At the DFT-r2SCAN level, SrPbTi2O6 (P4/mmm) (+0.75% biaxial strain in the (001) plane) shows an elastic strain energy of 1.348 meV atom⁻¹ and an average in-plane normal stress (+ tensile, − compressive) of 2.667 GPa.
At the PET-MAD-S 1.6 (machine-learned potential) level, NaIO2F2 (#63) (+2.4% biaxial strain in the (010) plane) shows an elastic strain energy of 4.675 meV atom⁻¹ and an average in-plane normal stress (+ tensile, − compressive) of 1.861 GPa.